Calculations on neutral V_Mg in monoclinic MnMg2N2 (C2/m) with r2SCAN+rVV10 yield a change of the net moment by a vacancy of 0.00 μB.

With DFT-r2SCAN, we obtain for neutral V_O in cubic Nb4Sc4Ba7RbO24 (P-43m) a change of the net moment by a vacancy of 0.00 μB.

Calculations on a neutral Mn vacancy in Ca27Mn4SnO32 (Cmmm) with r2SCAN+U yield a change of the net moment by a vacancy of 5 μB.

Calculations on neutral V_Ag in orthorhombic BiAgK2 (Cmcm) with r2SCAN+rVV10 yield a change of the net moment by a vacancy of 1 μB.

Calculations on neutral V_Be in chalcopyrite-type BeSiP2 with DFT-r2SCAN yield a change of the net moment by a vacancy of 0.00 μB.

With DFT-r2SCAN, we obtain for neutral V_Tb in monoclinic Au2TbLa2As4 (C2/m) (remark: 4f moments left out) a change of the net moment by a vacancy of 0.00 μB.

Calculations on neutral V_Se in cubic HgCs2Se (Fm-3m) with r2SCAN+rVV10 yield a change of the net moment by a vacancy of 0.00 μB.

Calculations on neutral Vac_N in trigonal Al2V4CN (P-3m1) with DFT-r2SCAN yield a change of the net moment by a vacancy of 0.00 μB.